Calculated properties

C4H8Li2O8 (P-1) | r2SCAN+rVV10 | rms displacement at 298 K (Li, a): 0.132 Å | rms displacement at 298 K (Li, b): 0.135 Å | rms displacement at 298 K (Li, c): 0.138 Å | rms displacement at 298 K (H, a): 0.164 Å | rms displacement at 298 K (H, b): 0.172 Å | rms displacement at 298 K (H, c): 0.169 Å
Ba8HfO24Ti7 (I4mm) | r2SCAN | refractive indices for light polarised (across c): 2.352 | refractive indices for light polarised (along c): 2.239
Hf2NiV3 (R-3m) | r2SCAN | superconducting temperature at other mu star (0.10): 6.0 K | superconducting temperature at other mu star (0.16): 3.0 K
PbAc3Ga5O14 (P321) | r2SCAN | rms displacement at 298 K (Pb, c): 0.065 Å | rms displacement at 298 K (Pb, perpendicular to c): 0.076 Å | rms displacement at 298 K (Ga, c): 0.071 Å | rms displacement at 298 K (Ga, perpendicular to c): 0.081 Å | rms displacement at 298 K (Ac, c): 0.079 Å | rms displacement at 298 K (Ac, perpendicular to c): 0.079 Å
Co2Sc3Si3 (Cmcm) | r2SCAN | zero point swelling: 0.54 % of volume | volume at 300 K: 15.72 Å³/atom | density at 300 K: 4.45 g/cm³ | static bulk modulus: 125 GPa | bulk modulus at 0 K: 123 GPa | bulk modulus at 300 K: 120 GPa
ordered SrTe0.8Se0.2 (I4/mmm) | r2SCAN with spin–orbit coupling | undoped conductivity over relaxation time (a, 900 K): 6.5e-05 ×10¹⁸ per Ω m s | undoped conductivity over relaxation time (c, 900 K): 4.3e-05 ×10¹⁸ per Ω m s
8H-SiC (P63mc) | r2SCAN | mean phonon frequency (Si): 470 cm-1 | mean phonon frequency (C): 735 cm-1
NaSCN·2H2O (C2/c), electrons | r2SCAN with spin–orbit coupling | Seebeck coefficient at 900 K (doping 1e+18 per cm³): -692 μV/K | Seebeck coefficient at 900 K (doping 1e+19 per cm³): -494 μV/K | Seebeck coefficient at 900 K (doping 1e+20 per cm³): -303 μV/K | Seebeck coefficient at 900 K (doping 1e+21 per cm³): -136 μV/K